{"formula": "MeSH adsorbed on bare Rh(111)", "case": "coverage 1.01 per nm², intact", "xc": "RPBE", "remark": "at best metastable, as a reacted form is lower in r2SCAN+rVV10", "shortest S-Rh bond length between adsorbate and surface [Å]": 2.28}